Relaxed structures from a DFT study of V on Si's site at the perfect screw dislocation in SiC (F-43m)

They can include metastable forms and reference structures, such as a clean host or a free molecule. Learned potentials proposed many of the starting structures, and made any amorphous part.

The defect in the dipole's cell (C288Si287V, net moment 1 μB), relaxed in r2SCAN:
576
Lattice="16.3671 -15.1168 1.5399 15.8743 15.1168 -1.5401 0 0 12.3218" pbc="T T T"
Si 23.153 7.873 -0.741
C 10.641 7.189 -0.572
C 21.361 7.275 -0.588
Si 10.643 5.305 -0.521
Si 12.423 7.829 -0.466
Si 19.55 10.425 -0.457
C 14.236 4.707 -0.384
C 19.583 4.758 -0.44
Si 16.011 5.357 -0.379
C 16.001 7.243 -0.411
Si 17.78 7.891 -0.439
C 12.42 9.714 -0.438
C 17.77 9.779 -0.397
Si 14.193 10.365 -0.366
Si 14.264 2.821 -0.275
C 14.173 12.251 -0.253
Si 15.935 12.91 -0.22
C 10.924 -0.391 0.049
Si 31.337 0.305 0.024
C 15.879 14.796 -0.022
Si 4.421 0.369 0.071
C 19.773 -2.81 0.305
Si 10.878 -2.279 0.298
C 4.373 2.249 0.3
Si 21.55 -2.166 0.361
Si 27.682 2.802 0.359
C 9.128 -2.989 0.526
C 25.898 2.217 0.52
Si 6.147 2.868 0.505
Si 9.095 -4.816 0.606
C 6.143 4.755 0.583
C 23.401 -5.344 0.66
Si 24.063 5.356 0.713
C 24.065 7.24 0.748
C 7.284 -5.36 0.846
Si 7.938 5.34 0.813
C 7.943 7.229 0.767
Si 25.186 -4.735 0.895
C 22.262 4.785 0.924
Si 9.737 7.832 0.921
C 25.163 -2.796 0.963
Si 22.258 2.924 0.994
Si 20.464 7.907 0.99
C 20.46 9.798 1.037
Si 5.421 -2.136 1.148
C 8.271 -0.461 1.123
C 9.805 2.144 1.074
C 11.553 4.684 1.064
Si 13.332 5.326 1.13
Si 18.686 5.383 1.109
C 13.323 7.212 1.092
C 18.681 7.27 1.084
Si 15.101 7.86 1.129
Si 11.517 10.349 1.082
C 3.649 -2.799 1.204
Si 26.952 -2.231 1.194
C 20.495 2.25 1.209
Si 11.576 2.796 1.176
C 16.91 4.736 1.17
C 15.09 9.747 1.166
Si 16.865 10.397 1.17
C 15.166 2.194 1.302
Si 16.932 2.849 1.277
C 16.837 12.283 1.285
Si 20.498 0.362 1.445
C 26.89 -0.353 1.527
C 18.761 -0.292 1.529
Si 9.948 0.267 1.462
Si 15.227 0.308 1.507
C 13.475 -0.35 1.555
C 5.317 -0.256 1.579
Si 1.751 0.339 1.553
Si 28.669 0.296 1.565
Si 13.52 -2.235 1.747
C 15.407 -12.923 1.758
Si 17.174 -12.267 1.777
C 17.087 -2.832 1.765
Si 18.853 -2.176 1.778
C 28.609 2.176 1.832
Si 3.474 2.875 1.843
C 17.154 -10.38 1.883
Si 13.58 -9.785 1.926
Si 18.93 -9.734 1.942
Si 15.348 -7.254 1.922
C 15.338 -5.367 1.884
Si 17.113 -4.719 1.88
C 11.756 -2.886 1.854
C 11.802 -10.421 1.997
C 13.571 -7.898 1.961
C 18.926 -7.846 1.967
C 20.707 -5.317 2.012
Si 11.765 -4.77 1.961
C 22.51 -2.794 2.043
Si 8.181 -2.248 2.013
Si 9.985 -7.28 2.129
Si 20.709 -7.208 2.062
C 9.986 -5.403 2.126
Si 22.5 -4.696 2.14
Si 6.997 0.445 2.108
C 7.053 2.309 2.098
Si 24.98 2.846 2.132
C 24.974 4.727 2.195
Si 23.156 7.885 2.342
Si 6.377 -4.693 2.449
C 8.858 4.697 2.427
C 26.105 -5.402 2.456
C 6.385 -2.792 2.543
Si 23.132 0.454 2.492
C 23.176 2.312 2.491
Si 8.859 2.805 2.493
Si 21.363 5.396 2.505
C 10.637 7.207 2.508
C 21.363 7.279 2.497
Si 24.306 -2.241 2.564
C 19.584 4.761 2.642
Si 10.645 5.316 2.558
Si 12.42 7.838 2.611
Si 17.779 7.888 2.641
C 12.412 9.726 2.638
Si 19.549 10.42 2.623
C 27.875 -2.879 2.726
Si 19.597 2.877 2.746
C 14.233 4.702 2.696
Si 16.009 5.353 2.701
C 16 7.24 2.669
C 17.769 9.775 2.683
Si 14.189 10.37 2.714
Si 2.727 -2.175 2.81
Si 29.641 -2.23 2.842
C 12.482 2.16 2.779
C 17.831 2.226 2.837
Si 14.256 2.814 2.806
C 14.164 12.257 2.828
Si 15.93 12.912 2.863
C 21.451 -0.253 3.005
C 29.606 -0.345 3.049
Si 12.535 0.279 3.044
Si 17.876 0.34 3.035
C 10.732 -0.375 3.134
C 2.629 -0.292 3.061
C 16.129 -0.32 3.074
Si 31.352 0.31 3.09
Si 4.364 0.36 3.144
C 15.87 14.798 3.066
Si 26.078 0.284 3.152
C 18.075 -12.891 3.295
Si 14.505 -12.294 3.335
C 14.422 -2.864 3.303
Si 16.184 -2.206 3.27
C 14.482 -10.406 3.44
Si 16.257 -9.759 3.432
C 18.018 -5.336 3.447
Si 14.441 -4.748 3.415
C 19.774 -2.798 3.384
Si 10.835 -2.25 3.378
Si 21.547 -2.138 3.44
C 4.371 2.25 3.382
Si 27.698 2.805 3.434
C 19.828 -10.358 3.49
C 16.248 -7.871 3.463
Si 12.672 -7.279 3.518
Si 18.027 -7.225 3.49
C 12.668 -5.396 3.487
Si 19.799 -4.691 3.507
C 24.401 -0.456 3.468
C 25.923 2.16 3.545
Si 10.894 -9.794 3.584
Si 21.608 -9.727 3.628
C 10.891 -7.914 3.625
C 21.608 -7.846 3.635
C 9.046 -2.817 3.603
Si 6.135 2.923 3.595
C 23.406 -5.364 3.742
Si 9.065 -4.739 3.684
C 6.138 4.783 3.67
Si 23.4 -7.248 3.792
Si 24.057 5.356 3.792
C 24.06 7.242 3.829
C 7.279 -5.341 3.928
Si 7.941 5.344 3.896
C 7.943 7.23 3.85
Si 25.216 -4.816 3.977
C 25.249 -2.987 4.049
C 22.264 4.759 4.011
Si 9.737 7.828 4.02
Si 22.265 2.873 4.085
C 11.546 4.673 4.143
Si 20.459 7.906 4.071
C 20.453 9.792 4.12
Si 5.422 -2.157 4.226
C 9.785 2.117 4.176
Si 13.329 5.321 4.209
Si 18.684 5.382 4.19
C 13.321 7.21 4.168
C 18.678 7.268 4.165
Si 15.1 7.859 4.208
C 15.09 9.747 4.244
Si 11.517 10.338 4.177
Si 16.866 10.398 4.249
C 3.649 -2.81 4.283
Si 26.999 -2.273 4.286
C 20.494 2.249 4.289
Si 11.566 2.78 4.263
C 16.909 4.736 4.251
C 15.165 2.193 4.38
Si 16.931 2.849 4.356
C 16.839 12.286 4.364
Si 20.542 0.369 4.513
C 13.473 -0.353 4.603
C 27.045 -0.386 4.562
C 5.258 -0.291 4.637
C 18.781 -0.286 4.603
Si 1.751 0.339 4.646
Si 15.222 0.306 4.569
Si 28.741 0.282 4.641
Si 6.978 0.417 4.624
Si 9.901 0.242 4.721
C 15.414 -12.92 4.836
C 17.088 -2.83 4.848
Si 13.515 -2.238 4.815
Si 17.178 -12.266 4.857
C 11.751 -2.893 4.911
Si 18.854 -2.17 4.859
C 28.621 2.166 4.905
Si 3.473 2.874 4.928
C 17.156 -10.38 4.963
Si 13.58 -9.785 5.007
Si 18.931 -9.735 5.023
C 13.57 -7.899 5.043
C 18.925 -7.85 5.047
Si 15.349 -7.254 5.004
C 15.339 -5.367 4.966
Si 11.763 -4.775 5.029
Si 17.114 -4.718 4.962
C 11.8 -10.425 5.079
Si 20.707 -7.216 5.141
C 20.7 -5.33 5.09
C 22.488 -2.824 5.099
C 24.383 -0.47 5.14
Si 9.982 -7.282 5.193
C 9.982 -5.404 5.176
Si 22.488 -4.713 5.211
C 7.042 2.239 5.156
Si 24.96 2.806 5.198
Si 8.174 -2.299 5.271
C 24.968 4.7 5.26
Si 23.152 7.876 5.423
Si 6.367 -4.707 5.539
Si 24.295 -2.303 5.468
C 8.849 4.688 5.506
C 26.104 -5.41 5.568
C 6.366 -2.82 5.646
C 8.264 -0.47 5.609
C 23.161 2.246 5.592
Si 8.839 2.796 5.572
Si 10.642 5.303 5.639
Si 21.36 5.397 5.577
C 10.641 7.185 5.588
C 21.36 7.277 5.574
C 19.582 4.759 5.722
C 16 7.243 5.749
Si 12.423 7.826 5.692
Si 17.779 7.891 5.722
C 12.42 9.709 5.718
Si 19.55 10.425 5.704
C 27.873 -2.896 5.832
Si 19.594 2.874 5.825
C 14.236 4.707 5.776
Si 16.011 5.356 5.782
C 17.77 9.779 5.764
Si 14.192 10.363 5.795
Si 2.732 -2.17 5.89
Si 29.636 -2.239 5.936
C 12.5 2.164 5.861
C 17.828 2.225 5.917
Si 14.264 2.821 5.886
C 14.171 12.249 5.909
Si 15.933 12.908 5.943
Si 26.022 0.243 6.04
C 2.659 -0.287 6.147
C 21.372 -0.295 6.103
Si 12.619 0.279 6.122
Si 17.869 0.338 6.105
Si 23.091 0.421 6.114
C 15.875 14.794 6.143
C 10.924 -0.391 6.21
C 29.594 -0.355 6.156
C 16.113 -0.32 6.151
Si 31.342 0.306 6.187
Si 4.421 0.368 6.234
Si 16.177 -2.206 6.348
C 18.074 -12.891 6.378
Si 14.51 -12.294 6.414
C 14.411 -2.861 6.382
C 14.483 -10.408 6.52
Si 16.257 -9.76 6.512
C 16.247 -7.874 6.544
C 18.015 -5.342 6.528
Si 14.435 -4.748 6.496
C 19.768 -2.813 6.465
Si 10.878 -2.279 6.459
Si 21.54 -2.163 6.517
C 4.372 2.248 6.462
Si 27.684 2.782 6.501
C 19.828 -10.357 6.572
Si 12.666 -7.279 6.599
Si 18.025 -7.229 6.571
C 12.658 -5.392 6.567
Si 19.794 -4.701 6.587
C 25.901 2.118 6.595
Si 10.886 -9.8 6.661
Si 21.606 -9.721 6.718
C 10.881 -7.909 6.705
C 21.607 -7.84 6.72
C 9.128 -2.988 6.688
Si 6.146 2.867 6.666
C 6.142 4.752 6.744
C 23.399 -5.351 6.821
Si 9.095 -4.815 6.768
Si 23.401 -7.243 6.875
Si 24.063 5.346 6.869
C 7.941 7.223 6.928
C 24.065 7.234 6.91
C 7.283 -5.358 7.01
Si 7.936 5.336 6.974
Si 25.186 -4.751 7.059
C 25.168 -2.831 7.127
C 22.26 4.785 7.085
Si 9.736 7.822 7.083
C 9.805 2.144 7.235
Si 22.257 2.925 7.155
C 11.552 4.683 7.225
C 18.68 7.27 7.246
Si 20.463 7.907 7.151
C 20.46 9.798 7.199
Si 11.517 10.331 7.243
Si 5.421 -2.136 7.309
C 8.271 -0.461 7.285
Si 11.576 2.795 7.337
C 16.91 4.736 7.332
Si 13.332 5.325 7.291
Si 18.686 5.382 7.271
C 13.322 7.211 7.252
Si 15.1 7.859 7.29
C 15.089 9.745 7.327
Si 16.864 10.396 7.331
C 3.649 -2.8 7.366
Si 26.956 -2.258 7.365
C 20.493 2.248 7.369
Si 16.932 2.849 7.439
C 16.835 12.282 7.447
C 15.166 2.193 7.464
C 26.854 -0.381 7.614
Si 9.948 0.266 7.624
Si 20.481 0.356 7.6
C 13.475 -0.351 7.717
C 5.317 -0.256 7.741
C 18.748 -0.295 7.688
Si 1.748 0.338 7.717
Si 15.227 0.307 7.669
Si 28.651 0.276 7.714
C 15.409 -12.923 7.919
Si 17.175 -12.268 7.939
C 17.082 -2.835 7.925
Si 13.52 -2.236 7.908
Si 18.847 -2.179 7.938
C 17.153 -10.381 8.044
C 15.335 -5.371 8.044
Si 17.11 -4.722 8.041
C 11.756 -2.888 8.015
C 28.595 2.159 7.986
Si 3.472 2.873 8.005
Si 13.574 -9.794 8.085
Si 18.929 -9.736 8.104
C 13.566 -7.906 8.121
C 18.924 -7.849 8.128
Si 15.345 -7.258 8.083
Si 11.764 -4.772 8.122
C 11.791 -10.441 8.153
Si 20.706 -7.212 8.223
C 20.702 -5.324 8.173
C 22.497 -2.806 8.194
Si 8.181 -2.248 8.174
Si 9.984 -7.285 8.291
C 9.986 -5.406 8.288
Si 22.492 -4.705 8.297
Si 6.997 0.444 8.27
C 7.052 2.308 8.259
Si 24.978 2.797 8.282
C 24.98 4.691 8.339
Si 23.156 7.88 8.502
C 26.104 -5.418 8.617
Si 6.377 -4.694 8.611
Si 23.104 0.442 8.593
C 8.858 4.696 8.588
C 6.385 -2.792 8.705
Si 24.292 -2.27 8.699
C 23.172 2.305 8.652
Si 8.859 2.804 8.655
Si 10.645 5.314 8.721
Si 21.364 5.395 8.666
C 10.636 7.203 8.671
C 21.363 7.278 8.658
C 19.584 4.76 8.803
C 15.999 7.24 8.83
Si 12.42 7.834 8.775
Si 17.778 7.888 8.803
C 12.412 9.719 8.803
C 17.769 9.775 8.844
Si 19.548 10.42 8.784
C 27.875 -2.909 8.884
C 12.482 2.16 8.941
Si 19.599 2.875 8.908
C 14.232 4.702 8.857
Si 16.009 5.353 8.863
Si 14.187 10.367 8.876
Si 2.727 -2.176 8.972
Si 29.632 -2.242 9.005
C 17.833 2.225 8.999
Si 14.256 2.814 8.968
C 14.162 12.254 8.99
Si 15.927 12.91 9.024
C 29.58 -0.355 9.208
C 2.628 -0.294 9.223
C 16.13 -0.322 9.238
C 21.436 -0.262 9.161
Si 12.536 0.279 9.206
Si 17.877 0.338 9.199
C 15.863 14.796 9.225
C 10.732 -0.375 9.295
Si 26.056 0.239 9.286
Si 31.335 0.305 9.253
Si 4.363 0.359 9.306
Si 16.184 -2.208 9.431
C 18.072 -12.893 9.458
Si 14.496 -12.303 9.494
C 14.421 -2.866 9.464
C 19.768 -2.804 9.543
Si 10.835 -2.251 9.539
C 24.37 -0.492 9.534
C 4.37 2.249 9.543
C 14.475 -10.414 9.601
Si 16.252 -9.764 9.593
C 16.244 -7.876 9.624
C 12.666 -5.4 9.648
C 18.014 -5.341 9.608
Si 14.439 -4.751 9.577
Si 21.54 -2.145 9.594
Si 27.688 2.788 9.596
C 19.826 -10.36 9.651
Si 10.893 -9.809 9.741
Si 12.669 -7.285 9.679
Si 18.023 -7.229 9.651
Si 19.794 -4.697 9.667
C 25.918 2.124 9.713
Si 21.605 -9.73 9.789
C 10.889 -7.926 9.785
C 21.604 -7.851 9.796
Si 9.065 -4.741 9.844
C 9.046 -2.818 9.764
Si 6.135 2.922 9.757
C 6.138 4.782 9.831
C 23.399 -5.374 9.901
Si 24.06 5.341 9.946
Si 23.396 -7.254 9.952
C 7.942 7.23 10.012
C 24.064 7.231 9.985
C 7.28 -5.344 10.089
Si 25.209 -4.831 10.134
Si 7.94 5.344 10.057
C 25.236 -3.008 10.195
Si 22.271 2.871 10.242
C 22.266 4.757 10.17
Si 9.736 7.828 10.182
Si 20.459 7.906 10.232
C 9.785 2.117 10.338
C 11.546 4.674 10.306
C 13.321 7.209 10.331
C 18.678 7.267 10.326
C 20.453 9.791 10.281
Si 11.516 10.336 10.341
C 3.649 -2.81 10.444
Si 26.988 -2.313 10.434
Si 5.422 -2.158 10.387
Si 11.566 2.78 10.424
C 16.909 4.735 10.412
Si 13.329 5.321 10.372
Si 18.685 5.381 10.351
Si 15.1 7.859 10.37
C 15.09 9.746 10.406
Si 16.866 10.398 10.41
C 15.166 2.193 10.542
C 20.499 2.247 10.45
Si 16.932 2.849 10.518
C 16.839 12.286 10.524
C 27.02 -0.458 10.678
Si 15.224 0.306 10.732
Si 20.552 0.367 10.674
C 13.473 -0.354 10.765
C 5.258 -0.291 10.798
C 18.789 -0.287 10.77
Si 1.746 0.338 10.806
Si 28.703 0.269 10.811
Si 6.979 0.417 10.785
Si 9.901 0.242 10.881
C 15.402 -12.926 10.998
Si 17.171 -12.27 11.018
C 17.089 -2.831 11.009
Si 13.516 -2.239 10.976
Si 18.857 -2.172 11.021
C 17.151 -10.384 11.124
C 15.337 -5.369 11.127
Si 17.113 -4.719 11.123
C 11.751 -2.894 11.072
C 24.329 -0.51 11.147
C 28.601 2.158 11.075
Si 3.472 2.874 11.088
C 11.795 -10.437 11.24
Si 13.575 -9.792 11.168
Si 18.928 -9.739 11.183
C 13.567 -7.904 11.204
C 18.921 -7.853 11.208
Si 15.346 -7.257 11.165
Si 11.763 -4.776 11.19
Si 20.703 -7.22 11.301
C 9.982 -5.407 11.336
C 20.695 -5.336 11.25
C 22.474 -2.841 11.257
C 7.042 2.24 11.317
Si 9.983 -7.287 11.352
Si 22.482 -4.722 11.37
Si 8.174 -2.3 11.431
Si 24.962 2.806 11.383
C 24.973 4.702 11.423
Si 24.28 -2.308 11.599
C 26.102 -5.409 11.73
Si 6.367 -4.708 11.698
Si 8.839 2.797 11.733
C 8.85 4.69 11.667
Si 21.362 5.396 11.737
C 6.367 -2.82 11.806
C 8.264 -0.47 11.77
C 23.162 2.251 11.754
C 27.869 -2.901 11.995
C 12.5 2.164 12.022
Si 19.597 2.874 11.985
Si 2.732 -2.17 12.05
Si 29.631 -2.241 12.097
C 17.83 2.225 12.078
V 25.935 0.269 12.23
Si 23.132 0.419 12.226
C 29.585 -0.355 12.317
C 2.659 -0.286 12.306
C 16.117 -0.319 12.313
C 21.402 -0.294 12.278
Si 12.618 0.279 12.283
Si 17.875 0.339 12.269
C 18.071 -12.892 12.538
C 14.412 -2.86 12.544
Si 16.179 -2.205 12.51
Si 14.499 -12.3 12.578
C 14.479 -10.412 12.682
C 19.827 -10.357 12.733
Si 16.254 -9.763 12.673
C 16.246 -7.875 12.705
Si 18.024 -7.229 12.731
C 12.659 -5.391 12.728
C 18.016 -5.341 12.689
Si 14.436 -4.747 12.657
Si 19.796 -4.7 12.747
Si 10.892 -9.798 12.824
Si 12.667 -7.278 12.76
Si 21.606 -9.72 12.879
C 10.882 -7.908 12.866
C 21.608 -7.838 12.881
Si 23.403 -7.238 13.036
